DFT results

We ran HSE06+D3(BJ) on PdV<sub>2</sub>Te<sub>6</sub> (palladium vanadium telluride) [C2/m, monoclinic] (remark: doubtful: it includes the strain energy of another functional's geometry) and found that its formation energy is -0.5 eV/atom.
We ran DFT-r2SCAN on BaIrPtS<sub>6</sub> (barium iridium platinum sulfide) [P312, trigonal] and found that its formation energy is -0.6 eV/atom.
When Y<sub>8</sub>RuIrSe<sub>6</sub> (yttrium ruthenium iridium selenide) [Immm, orthorhombic] is calculated with OFR2 (remark: doubtful: it includes the strain energy of another functional's geometry), the formation energy is -1.6 eV/atom.
When ordered Zn<sub>0.5</sub>Cd<sub>0.5</sub>SbTe<sub>2</sub>Cl [C2/m, monoclinic] is calculated with r2SCAN+SOC (remark: doubtful: it includes the strain energy of another functional's geometry), the formation energy is -0.5 eV/atom.
We ran DFT-PBEsol on ordered ScMnSi<sub>0.5</sub>Ge<sub>0.5</sub> [Pmn2<sub>1</sub>, orthorhombic] (remark: not the ground state) and found that its formation energy is -0.6 eV/atom.
We ran DFT-r2SCAN on AlY [Pm-3m] (remark: doubtful: it includes the strain energy of another functional's geometry) and found that its formation energy is -0.5 eV/atom.
When CuBSSe [Cc, monoclinic] is calculated with DFT-r2SCAN, the formation energy is -0.3 eV/atom.
We ran DFT-r2SCAN on PdPt<sub>3</sub>Te<sub>5</sub>Se<sub>3</sub> [R3, rhombohedral] and found that its formation energy is -0.3 eV/atom.
When InGaAl2O6 [C2/c] is calculated with DFT-r2SCAN, the formation energy is -2.5 eV/atom.
When ordered NaCdAs<sub>0.25</sub>P<sub>0.75</sub> [P-43m, cubic] is calculated with DFT (LDA), the formation energy is -0.3 eV/atom.
When ZrTi<sub>2</sub>Pt<sub>2</sub>NiGe<sub>3</sub> [Cm, monoclinic] is calculated with DFT-HSE06, the formation energy is -1.0 eV/atom.
When Sc7Ge2Te2 [Imm2] is calculated with DFT-r2SCAN, the formation energy is -0.9 eV/atom.